A (100)-oriented film of La₃Ir (~11 Å thick, outermost La replaced by Y) was studied in r2SCAN, where its theoretical E_gap equals 0.00 eV.
the trigonal Mo₂Al(101̄1) surface in P3̄m1 (slab thickness = 8.8 Å) was studied in v2-sregTM, where its workfunction equals 3.97 eV.
the monoclinic ZrTiSb₂(100) surface in P2₁ (slab thickness = 11.0 Å) was studied in PBEsol, where its N(E) within ~0.2 eV of EF equals 0.660 states/eV per atom.
Within r2SCAN, trigonal Pb₆S₂Se₃Te in P3m1 is found to have a cell length a of 4.362 angstrom and a unit-cell parameter c of 21.36 angstrom.
A sheet of AlPSe3 in R3 (2 layers) was studied in r2SCAN+D3(BJ), where its harmonic mean of the directional hole effective masses equals 0.377 m0.
Within SOGGA, neutral V_{Fe} (site 1 of 4) in cubic Fe₁₅Co in Pm3̄m (simulation box of 32 atoms) is found to have a N(E) within ~0.4 eV of EF of 0.957 states/eV per atom, a spin polarization P close to the Fermi level of 24.72 %, a total magnetization of the cell of 67.23 μB and a largest local magnetic moment (spin contribution) of 2.323 μB.
Within rigid-ion Morse (force field), monoclinic BaCaZn₄O₆ in C2/m is found to have a GH of 55.18 GPa, an E_VRH of 144.1 GPa, a maximum phonon frequency at Γ (simulation cell) of 697.1 cm⁻¹, a Poisson's ratio (Voigt–Reuss–Hill average) of 0.305, a polycrystalline longitudinal sound velocity of 5.691 km/s and an aggregate shear-wave velocity VS of 3.012 km/s.
the rhombohedral MgCdHg₂Te₄(112̄0) surface in R3m (slab thickness = 11.5 Å) was studied in HSE06, where its ionization energy equals 5.58 eV.
Within PBEsol, the trigonal CdZn₂Se₃(101̄0) surface in P31m (slab thickness = 6.1 Å) is found to have a theoretical direct band gap of 1.953 eV.
A neutral Pd-on-Zn antisite (13-fold site) in HfPdZn4 in P4/mmm (24-atom cell) was studied in r2SCAN+SOC, where its N(E) within ~0.4 eV of EF equals 0.454 states/eV per atom.
Within r2SCAN, orthorhombic Hf₁₀Zn₄AlGa in Cmmm is found to have a density of 11.76 g/cc, a mean nearest-neighbour distance of 2.924 angstrom, a cell length a of 6.073 angstrom, a cell parameter along the b axis of 16.41 angstrom, a unit-cell parameter c of 6.072 angstrom and a mean separation ⟨d⟩ between aluminum and its 12 closest neighbors of 3.044 angstrom.
Neutral Pt_{Se} (site 3 of 5) in triclinic Pt₄SSe₅Te₂ in P1 (24-atom host supercell, chemical potentials taken from the elemental phases) was studied in rVV10, where its ΔEf equals 0.92 eV.
Within HISS, the tetragonal HfNb₂Ga₂(100) surface in P4/mbm (slab thickness = 17.5 Å) is found to have a workfunction of 4.01 eV.
Neutral Ca_{Ba} in rhombohedral BaCaIrGa in R3m (simulation box of 28 atoms) was studied in PBEsol, where its N(E) within ~0.4 eV of EF equals 0.786 states/eV per atom.
Within r2SCAN+SOC, a neutral Sc interstitial in Sc2Pt4AlSi3 in P-4m2 (40-atom cell) is found to have a N(E) within ~0.4 eV of EF of 0.474 states/eV per atom.
Within M06-2X, neutral Hᵢ in monoclinic CuCrO₂ in C2/m (simulation box of 32 atoms) is found to have a theoretical E_gap (HOMO-LUMO) of 4.719 eV, a total magnetization of the cell of 1 μB and a largest local magnetic moment (spin contribution) of 2.927 μB.
the tetragonal Sr₂MgAg(110) surface in P4/mmm (slab thickness = 8.3 Å) was studied in PBEsol, where its theoretical E_gap equals 0.00 eV.
Within rVV10, neutral S_{W} in monoclinic WMoSSe₃ in P2₁/m (24-atom host supercell, chemical potentials taken from the elemental phases) is found to have a ΔEf of 4.44 eV.
cubic NiGe₂ in Fm3̄m was studied in EV93, where its N(E) within ~0.4 eV of EF equals 0.366 states/eV per atom.
Ir_{Pt} (site 3 of 3) in tetragonal V₄Pt₅Pd in P4/mmm (doped with 10% iridium) was studied in r2SCAN, where its cell length a equals 2.705 angstrom, its unit-cell parameter c equals 19.42 angstrom, its mean distance between the dopant and its 12 nearest neighbours equals 2.688 angstrom and its volumetric strain based on volume per atom equals -0.311 %.
the tetragonal ScMn₂Al₅(100) surface in I4/mmm (slab thickness = 9.8 Å) was studied in HSE06, where its theoretical E_gap equals 0.00 eV.
orthorhombic HfCoSi in Pnma was studied in r2SCAN+rVV10, where its volume per atom equals 14.1 Å^3/atom.
Sc_{Hf} (site 2 of 2) in rhombohedral Hf₂AsP in R3m (1 of 26 replaced) was studied in BEEF-vdW, where its N(E) within ~0.4 eV of EF equals 0.221 states/eV per atom.
Neutral V_{C} in monoclinic Ga₃SiCN₃ in Pm (32-atom host supercell, chemical potentials taken from the elemental phases) was studied in LDA (remark: doubtful: it includes the strain energy of another functional's geometry), where its ΔEf equals 4.49 eV.
the tetragonal NbTe₄(100) surface in P4/mcc (slab thickness = 13.0 Å) was studied in r2SCAN, where its workfunction equals 4.87 eV.
Within r2SCAN, a (0001)-oriented film of NbAu₄ (slab thickness ca. 12 Å, Miller indices {111} referred to the underlying cubic lattice) is found to have a workfunction of 4.97 eV.
A neutral Rh vacancy in HfZr2Rh2NiAl3 in Cm (27-atom cell) was studied in optB88-vdW, where its N(E) within ~0.4 eV of EF equals 0.587 states/eV per atom.
When CoAsS (cobaltite, Pca21) is measured, the density is 6.33 g/cm³ (from specific gravity). CoAsS in Pmn21 was studied in r2SCAN, where its cell length a equals 3.466 angstrom, its cell parameter along the b axis equals 4.585 angstrom, its unit-cell parameter c equals 5.547 angstrom, its density equals 6.250 g/cc, its mean nearest-neighbour distance equals 2.269 angstrom and its minimum distance between any two atoms equals 2.246 angstrom.
The (0001) surface of Ta2NbCo9 in R-3m (18.5 Å film) was studied in PBEsol, where its N(E) within ~0.2 eV of EF equals 0.956 states/eV per atom, its spin polarization P close to the Fermi level equals -19.89 % and its largest local magnetic moment (spin contribution) equals 1.057 μB.
rhombohedral Sr₃La₄O₉ in R3 was studied in HSE06, where its theoretical E_gap equals 4.60 eV.
the tetragonal CaScTiPt₂(100) surface in I4̄m2 (slab thickness = 13.1 Å) was studied in r2SCAN, where its N(E) within ~0.2 eV of EF equals 0.950 states/eV per atom.
Within r2SCAN, In2Si2O7 in Fd-3m is found to have a conduction-band effective mass of 0.30 m0.